First-principles data

crystal & symmetry & system & theory & remark & result \\
\hline
Mo & Im-3m & in tension along [211], other stresses relaxed & r2SCAN meta-GGA & - & true stress at 1% tensile strain 2.85 GPa; true stress at 2.5% tensile strain 6.94 GPa; true stress at 5% tensile strain 12.9 GPa; true stress at 7.5% tensile strain 17.6 GPa; true stress at 10% tensile strain 21.1 GPa; true stress at 12.5% tensile strain 23.5 GPa \\
aluminum nitride (AlN) & P6$_3$mc & wurtzite, uniaxial tension along [2$\bar{1}$$\bar{1}$0], all other stress components relaxed & r2SCAN meta-GGA & - & true stress at 15% tensile strain 35.7 GPa; true stress at 16.5% tensile strain 36.7 GPa; true stress at 17% tensile strain 36.9 GPa; true stress at 17.5% tensile strain 37.0 GPa; true stress at 17.8% tensile strain 36.1 GPa \\
C & P6$_3$/mmc & layered graphitic form, fully relaxed tensile deformation in the [0001] direction & rev-vdW-DF2 & - & true stress at 1% tensile strain 0.37 GPa; true stress at 2.5% tensile strain 0.82 GPa; true stress at 5% tensile strain 1.40 GPa; true stress at 7.5% tensile strain 1.79 GPa; true stress at 10% tensile strain 2.03 GPa; true stress at 12.5% tensile strain 2.16 GPa \\
Si & Fd$\bar{3}$m & ordered alloy with Sb substituting for 1 of 16 Si atoms, electrically neutral F$\bar{4}$3m cell of Si$_{15}$Sb, tensile test along [111], fully relaxed apart from the imposed strain & r2SCAN meta-GGA & - & true stress at 1% tensile strain 1.41 GPa; true stress at 2.5% tensile strain 3.55 GPa; true stress at 5% tensile strain 7.14 GPa; true stress at 7.5% tensile strain 10.8 GPa; true stress at 10% tensile strain 13.9 GPa; true stress at 12.5% tensile strain 15.8 GPa \\
gallium nitride (GaN) & P6$_3$mc & wurtzite, uniaxial tension along [2$\bar{1}$$\bar{1}$0], all other stress components relaxed & RPBE & - & true stress at 1% tensile strain 2.62 GPa; true stress at 2.5% tensile strain 6.29 GPa; true stress at 5% tensile strain 11.9 GPa; true stress at 7.5% tensile strain 16.9 GPa; true stress at 10% tensile strain 21.1 GPa; true stress at 12.5% tensile strain 24.6 GPa \\
Al & Fm$\bar{3}$m & [211] tensile deformation with full transverse and shear relaxation & r2SCAN meta-GGA & - & true stress at 1% tensile strain 1.11 GPa; true stress at 2.5% tensile strain 2.62 GPa; true stress at 5% tensile strain 4.83 GPa; true stress at 7.5% tensile strain 6.60 GPa; true stress at 10% tensile strain 7.86 GPa; true stress at 12.5% tensile strain 8.78 GPa \\
molybdenum silicide (MoSi$_2$) & I4/mmm & structure type C11b, tensile axis [001], superposed hydrostatic tension held at 2 GPa, other stresses relaxed, hydrostatic state taken as zero stress and strain & r2SCAN meta-GGA & past the first instability in r2SCAN & true stress at 10% tensile strain 30.8 GPa; true stress at 12.5% tensile strain 33.7 GPa; true stress at 15% tensile strain 35.5 GPa; true stress at 17.5% tensile strain 36.1 GPa; true stress at 20% tensile strain 35.6 GPa; true stress at 22.5% tensile strain 33.9 GPa \\
ruthenium silicide (RuSi) & Pm$\bar{3}$m & [100] tensile deformation with full transverse and shear relaxation & r2SCAN meta-GGA & past the first instability in r2SCAN & true stress at 8.8% tensile strain 28.6 GPa; true stress at 10% tensile strain 29.8 GPa; true stress at 10.9% tensile strain 29.8 GPa; true stress at 12.5% tensile strain 29.3 GPa; true stress at 15% tensile strain 27.9 GPa \\
niobium nitride (NbN) & Fm$\bar{3}$m & [111] tensile deformation with full transverse and shear relaxation & r2SCAN meta-GGA & in r2SCAN the structure is unstable, or nearly so, even before it's strained & true stress at 45% tensile strain 99.4 GPa; true stress at 47.5% tensile strain 100.8 GPa; true stress at 50% tensile strain 101.4 GPa; true stress at 52.5% tensile strain 101.4 GPa; true stress at 55% tensile strain 101.1 GPa; true stress at 57.5% tensile strain 100.2 GPa \\
RuAl intermetallic & Pm$\bar{3}$m & [100] tensile deformation with full transverse and shear relaxation & GGA-PBEsol & - & true stress at 1% tensile strain 2.24 GPa; true stress at 2.5% tensile strain 5.42 GPa; true stress at 5% tensile strain 10.2 GPa; true stress at 7.5% tensile strain 14.5 GPa; true stress at 10% tensile strain 18.1 GPa; true stress at 12.5% tensile strain 21.2 GPa \\
tantalum nitride (TaN) & P$\bar{6}$m2 & WC-type, [2$\bar{1}$$\bar{1}$0] tension under a constant hydrostatic pressure of 8 GPa, other stress components relaxed, stress and strain relative to the hydrostatic state & RPBE & - & true stress at 1% tensile strain 5.53 GPa; true stress at 2.5% tensile strain 13.4 GPa; true stress at 5% tensile strain 25.3 GPa; true stress at 7.5% tensile strain 35.2 GPa; true stress at 10% tensile strain 43.4 GPa; true stress at 12.5% tensile strain 50.1 GPa \\
Ge & Fd$\bar{3}$m & ordered alloy with Ti substituting for 1 of 16 Ge atoms, electrically neutral F$\bar{4}$3m cell of Ge$_{15}$Ti, tensile test along [111], fully relaxed apart from the imposed strain & r2SCAN meta-GGA & - & true stress at 15% tensile strain 12.4 GPa; true stress at 17.5% tensile strain 12.9 GPa; true stress at 18.6% tensile strain 12.9 GPa; true stress at 20% tensile strain 12.9 GPa \\
gallium arsenide (GaAs) & F$\bar{4}$3m & ordered alloy with Sc substituting for 1 of 8 Ga atoms, electrically neutral F$\bar{4}$3m cell of Ga$_7$ScAs$_8$, tensile test along [111], fully relaxed apart from the imposed strain & GGA-PBEsol & - & true stress at 15% tensile strain 10.4 GPa; true stress at 16.2% tensile strain 10.4 GPa; true stress at 17.5% tensile strain 9.65 GPa \\
Rh & Fm$\bar{3}$m & [111] tensile deformation with full transverse and shear relaxation & r2SCAN meta-GGA & run without spin, though a magnetic state lies lower at the highest stress; past the first instability in r2SCAN & true stress at 25% tensile strain 38.9 GPa \\
TiAl intermetallic & P4/mmm & L10 structure, in tension along [001], other stresses relaxed & GGA-PBEsol & past the first instability in r2SCAN & true stress at 35% tensile strain 29.8 GPa; true stress at 37.5% tensile strain 29.8 GPa; true stress at 40% tensile strain 29.6 GPa; true stress at 42.5% tensile strain 29.2 GPa \\
InP & F-43m & in uniaxial strain normal to (111), lateral lattice held & RPBE & - & true stress at 1.2% tensile strain 1.25 GPa; true stress at 3% tensile strain 3.02 GPa; true stress at 6% tensile strain 5.56 GPa; true stress at 9% tensile strain 7.53 GPa; true stress at 12% tensile strain 8.75 GPa; true stress at 14.2% tensile strain 9.02 GPa \\
CoSi2 & Fm-3m & fluorite-type structure, under a constant hydrostatic tension of 2 GPa, in tension along [100], other stresses relaxed, stress and strain counted from the hydrostatic state & GGA-PBEsol & - & true stress at 1% tensile strain 1.32 GPa; true stress at 2.5% tensile strain 3.09 GPa; true stress at 5% tensile strain 5.77 GPa; true stress at 7.5% tensile strain 8.29 GPa; true stress at 10% tensile strain 10.7 GPa; true stress at 12.5% tensile strain 12.9 GPa \\
W & Im$\bar{3}$m & constant hydrostatic P = 4 GPa, tension ∥ [111], other σ$_{ij}$ relaxed, σ and ε referenced to the state under P alone & RPBE & - & true stress at 1% tensile strain 3.65 GPa; true stress at 2.5% tensile strain 8.49 GPa; true stress at 5% tensile strain 15.3 GPa; true stress at 7.5% tensile strain 21.0 GPa; true stress at 10% tensile strain 25.1 GPa; true stress at 12.5% tensile strain 28.8 GPa \\
MoS2 & P63/mmc & 2H polytype, in tension along [2-1-10], other stresses relaxed & r2SCAN+rVV10 & - & true stress at 1% tensile strain 2.06 GPa; true stress at 2.5% tensile strain 4.87 GPa; true stress at 5% tensile strain 8.82 GPa; true stress at 7.5% tensile strain 12.0 GPa; true stress at 10% tensile strain 14.5 GPa; true stress at 12.5% tensile strain 16.2 GPa \\
titanium nitride (TiN) & Fm$\bar{3}$m & under uniaxial strain perpendicular to (111), in-plane lattice parameters fixed & RPBE & - & true stress at 1.2% tensile strain 5.65 GPa; true stress at 3% tensile strain 13.6 GPa; true stress at 6% tensile strain 25.6 GPa; true stress at 9% tensile strain 36.2 GPa; true stress at 12% tensile strain 45.5 GPa \\
Ta & Im-3m & in tension along [111], other stresses relaxed & r2SCAN meta-GGA & the structure may change to another form before the highest stress & true stress at 9.4% tensile strain 12.2 GPa; true stress at 10% tensile strain 12.2 GPa; true stress at 12.5% tensile strain 14.0 GPa; true stress at 15% tensile strain 16.6 GPa; true stress at 17.5% tensile strain 19.2 GPa; true stress at 20% tensile strain 21.7 GPa \\
Ir & Fm$\bar{3}$m & [111] tensile deformation with full transverse and shear relaxation & RPBE & - & true stress at 1% tensile strain 5.71 GPa; true stress at 2.5% tensile strain 13.5 GPa; true stress at 5% tensile strain 24.3 GPa; true stress at 7.5% tensile strain 32.8 GPa \\
MgO & Fm-3m & in tension along [111], other stresses relaxed & GGA-PBEsol & past the first instability in r2SCAN & true stress at 17.5% tensile strain 50.1 GPa; true stress at 20% tensile strain 55.0 GPa; true stress at 22.5% tensile strain 59.2 GPa; true stress at 25% tensile strain 62.8 GPa; true stress at 27.5% tensile strain 65.8 GPa; true stress at 30% tensile strain 68.2 GPa \\
SiC & P6$_3$mc & 4H, strained along the (10$\bar{1}$0) normal, no Poisson relaxation & RPBE & - & true stress at 1.2% tensile strain 5.56 GPa; true stress at 3% tensile strain 13.4 GPa; true stress at 6% tensile strain 24.9 GPa; true stress at 9% tensile strain 34.3 GPa; true stress at 12% tensile strain 41.6 GPa; true stress at 15% tensile strain 45.9 GPa \\